DFT results

## C1 Mo1 in P-6m2, point defect Al_{Mo}
optB86b-vdW on r2SCAN geometries results
remark: not checked against measurements
solution energy of Al relative to bulk Al and bulk Mo: 2.81 eV

## 6-cation-layer α-Ga2O3(11-20) slab (corundum, R-3c) in vacuum, hkl relative to a 5.0 Å × 5.0 Å × 13.4 Å cell, unpassivated
r2SCAN+rVV10 results
remark: not checked against measurements
in-plane surface stress τ in the direction of the 5.33 Å cell vector (positive in tension): 1.43 N/m
transverse surface stress (90° to the 5.33 Å cell axis, tensile > 0): 3.86 N/m
absolute value of the shear surface stress τxy with x parallel to the 5.33 Å lattice vector: 1.15 N/m

## the aqueous cleavage of the Ge-Si bond of Ge(SiH3)(OH)2-SiH3 (a cluster model of SiGe) by HF, 3 further explicit waters, etchant at 1 mol/L, associative path
LC-ωPBE-D3(BJ)/SMD//B3LYP-D4 results
remark: this method missed its lab check
reactant-complex free energy at 25 °C, referenced to the free reactants: 14.8 kJ/mol
relative free energy ΔG of the adduct IM1 at 25 °C (separated reactants taken as zero): 55.9 kJ/mol
Gibbs free energy change ΔG on going from the separated reactants to the second TS (Ge–Si scission) at 25 °C: 162.8 kJ/mol
Gibbs free energy change at 25 °C from the separated reactants to the second intermediate, with the bond broken and a new group bonded to the central atom: 154.8 kJ/mol
Gibbs energy ΔG of the post-reactive complex relative to the reactants at infinite separation (25 °C): -13.9 kJ/mol

## the reaction BOC(CH3)(CHC(CH3)(O))* → acac* + B* on Mo(321), acac: acetylacetonate
rev-vdW-DF2 results
stretched B-O bond length in the TS geometry (bond breaking): 2.04 Å
rigid-slab imaginary frequency at the first-order saddle point, given as a positive number: 203 1/cm
Bader charge on the adsorbate in the transition state (net): -1.76 e
zero-point energy correction to the forward activation energy: -0.04 eV

## InGaZnO4 in P2/m, P on O's site, Ga and Zn ordered in rows, charge -1, on the O site with 1 Zn at 1.98 Å and 3 In at 2.15 to 2.17 Å, atom: O with 2 Ga at 1.95 Å and 2 Zn at 2.00 to 2.07 Å, 4.2 Å from the defect
PBEsol ΔSCF on r2SCAN geometries results
remark: such values missed their lab check
oxygen 1s core-electron binding energy minus its value at the same site in the defect-free lattice: -0.04 eV
O 1s core-level binding energy shift relative to the average over O sites in the perfect crystal: 0.23 eV

## electron-impact dissociative attachment of TaF3(OH) gas forming TaF2(OH) and F⁻
ωB97M-V//ωB97X-D3(BJ) results
remark: not checked against measurements
0 K thermochemical limit for the reaction: 2.33 eV

## gas-phase dissociative electron attachment e⁻ + n-Si4H10 → SiH3SiHSiH2SiH3 + H⁻, parent molecule: tetrasilane
PBE0-D3(BJ)//ωB97X-D3(BJ) results
remark: not checked against measurements
0 K thermochemical limit for the reaction: 2.87 eV

## wurtzite Al0.83Sc0.17N doped with 8.33% La on the cation sites, σ = 0, Al36Sc8La4N48 SQS (one configuration), lowest path found for P reversal of 48 f.u., no constraint on the path
GGA-PBEsol results
remark: not checked against measurements
transition-state energy for polarization switching, relative to the initial polar state: 55.8 meV per formula unit

## TiCl4 on NH-terminated TiN(111), with 1 ML NH in the next-layer N sites, 1.08 intact molecules per nm²
vdW-DF2 results
remark: not checked against measurements; an idealized termination
Ead (negative values indicate attraction to the surface): -1.00 eV

## amorphous HfO2 surface with an OH density of 6.7 nm⁻², tetrakis(dimethylamido)hafnium adsorbed on a full inhibitor layer of ethanethiol (bound by EtSH + OH* → C2H5S* + H2O; 3.3 per nm²), 1.19 nm² supercell
r2SCAN+rVV10 results
remark: not checked against measurements; one patch of a glass that a learned potential made
adsorption energy for molecular (undissociated) adsorption, negative if favorable: -0.87 eV

## gaseous WI5, name: tungsten pentaiodide
PBE0-D3(BJ)//ωB97X-D3(BJ) results
remark: not checked against measurements
IP_vert: 7.70 eV
adiabatic electron affinity (EA_a): 3.61 eV

## wurtzite-structure GaN containing 8.33 at.% calcium and 8.33 at.% titanium relative to total cations, (0001) film, equibiaxial strain +2%, one SQS realization (Ga40Ca4Ti4N48), single polarization domain
r2SCAN+rVV10 results
remark: not checked against measurements
elastic modulus C11: 278 GPa
elastic modulus C12: 111 GPa
elastic modulus C13: 99 GPa
elastic modulus C33: 274 GPa
elastic modulus C44: 86 GPa

## SiCl2CH3 on the (111) surface of iridium
rev-vdW-DF2 results
Bader charge on the adsorbate (net): 0.45 e
adsorption-induced work function change at a coverage of one adsorbate per 1.03 nm²: -0.40 eV
highest harmonic vibrational frequency of the adsorbate: 3032 1/cm

## the reaction CH* → C* + H* on Ni/Si-terminated NiSi(111)
RPBE//rev-vdW-DF2 results
Ea from the adsorbed reactant: 1.78 eV

## monoclinic ZrO2 in P21/c, Ru on Zr's site, net spin 1 μB at charge -1 and 0 μB at charge -2
HISS + one-dimensional multiphonon theory with HSE06 coupling results
remark: depends on where the coupling is taken; such values missed their lab check badly, and real capture can be far faster
direct nonradiative multiphonon electron capture cross section at room temperature, initial charge state -1: 4.1e-21 cm²

## 1,2,4-triazole adsorbed on bare Cu(111), 1.14 intact molecules per nm²
vdW-DF2 results
remark: the same calculation in r2SCAN+rVV10 missed its lab check
Ead (negative values indicate attraction to the surface): -0.55 eV